At the r2SCAN+D3(BJ) level, a sheet of BiIn2SbTe6 in Pm (2 layers) shows a cleavage energy of 0.33 J/m².
At the r²SCAN level, a (100)-oriented film of VCo4Ga3 (parent-cubic {110} orientation, thickness of about 8 Å, with replacement of the outermost cobalt by copper) shows a mean density of states in a window of roughly ±0.2 eV centred on EF of 0.499 states/eV per atom, a spin polarisation of the electronic states near the Fermi level of 44.74 % and a largest single-site spin moment (m_max) of 1.119 μ_B.
According to GGA-PBEsol, the (1 0 0) face of LaYBi in P4/nmm (6.9 Å thick) has a computed bandgap of 0.00 eV.
According to PET-OMat-S+D3(BJ) (machine-learned potential), Sr substituting for La in LaSbP2 in Cm (1 in 9) has a ΔE_sub of 1.33 eV.
According to r²SCAN, gold at the copper position (AuCu) in ScCuGa2 in Cmcm (site fraction 1/8) has an a-axis lattice constant of 4.126 Å, a cell length b of 9.744 Å, a lattice parameter c of 6.401 Å, a ⟨d⟩ from the doped site to its 9 NNs of 2.732 Å and a per-atom volume change ΔV/V0 of 1.419 %.
According to r²SCAN, a neutral silicon antisite on the carbon site (SiC) (site 4 of 4) in GeSiC in P1 (48-atom simulation cell) has a mean radial displacement of the defect's first coordination shell (positive outward) of 0.265 Å and a max. displacement of host atoms of 0.296 Å.
According to PET-MAD-S 1.6 (machine-learned potential), MoIr6Ga in P4/mmm has a volume of 14.4 Å³/atom.
According to HSE, Si2S3 in R-3 (remark: doubtful: it includes the strain energy of another functional's geometry) has a formation energy of -0.20 eV atom⁻¹.
At the r2SCAN+D3(BJ) level, indium at the titanium position (InTi) in ZrTiTe4 in P2/m (site fraction 1/4) shows an a-axis lattice constant of 6.647 Å, a cell length b of 3.944 Å, a lattice parameter c of 6.805 Å, a ⟨d⟩ from the doped site to its 6 NNs of 2.969 Å and a per-atom volume change ΔV/V0 of 2.973 %.
At the GGA-PBEsol level, sulfur at the oxygen position (SO) in CaLa2O4 in Fd-3m (site fraction 1/32) shows a ΔE_sub of 2.27 eV.
According to LDA, the (11-20) surface of BaPdNiGa in R3m (8.6 Å film) has a mean density of states in a window of roughly ±0.2 eV centred on EF of 0.559 states/eV per atom.
At the r2SCAN+rVV10 level, the (100) surface of TiSi in Cmmm (16.2 Å film) (remark: doubtful: it includes the strain energy of another functional's geometry) shows a surface energy σ of 1.81 J/m².